Task: estimate the r²SCAN+rVV10 result for FrCuSb2S4 (C2/c, no. 15).
Answer: mean Bader basin volume V_Bader of Fr 39.7 Å³, mean Bader basin volume V_Bader of Cu 14.8 Å³, mean Bader basin volume V_Bader of Sb 25.8 Å³ and mean Bader basin volume V_Bader of S 29.1 Å³